At the r2SCAN+rVV10 level, a t-ZrO2 (001) slab in vacuum (P42/nmc, 6 cation layers) (indexed with a = 3.6 Å, b = 3.6 Å, c = 5.2 Å, 1 × (O → 2 F) per 26 Å² surface cell on each side) (remark: not checked against measurements; the film left that phase as it relaxed, and what it became depends on the search) shows an excess stress per face along the cell's 5.08 Å edge (positive if tensile) of -0.27 N/m, an excess stress per face perpendicular to the cell's 5.08 Å edge (positive if tensile) of 1.06 N/m and a magnitude of the shear excess stress per face along the cell's 5.08 Å edge of 1.61 N/m.
At the r2SCAN+rVV10 level, a t-HfO2 (100) slab in vacuum (P42/nmc, 8 cation layers) (3.6 × 3.6 × 5.2 Å cell setting, -1.5% equibiaxial strain, adsorbate-free) (remark: not checked against measurements; the film left that phase as it relaxed, and what it became depends on the search) shows an excess stress per face along the cell's 5.08 Å edge (positive if tensile) of -7.86 N/m, an excess stress per face perpendicular to the cell's 5.08 Å edge (positive if tensile) of 10.93 N/m and a magnitude of the shear excess stress per face along the cell's 5.08 Å edge of 0.04 N/m.